We ran r2SCAN on interstitial H near the Ge(001)/HfO2 interface (0.2 Å into the Ge from interface 1, the upper (001) face of Ge against HfO2, bonded to 1 O at charge +1, bonded to 1 O at charge -1) (remark: one site in one model; one charge is only metastable; includes a wider rearrangement of the stack; its rebonding leaves an atom further out short of a bond; the same calculation in HSE06 missed its lab check) and found that its transition level above valence band of Ge (+1/0) is 2.65 eV.